{"formula": "rhombohedral ThGa₂C", "sg": "#166", "xc": "r2SCAN", "volume per atom [A^3/atom]": 19}
{"formula": "Pb6SeTe5", "sg": "P-3m1", "case": "-2% uniaxial strain along [11-20]", "xc": "r2SCAN", "volume per atom [A^3/atom]": 34}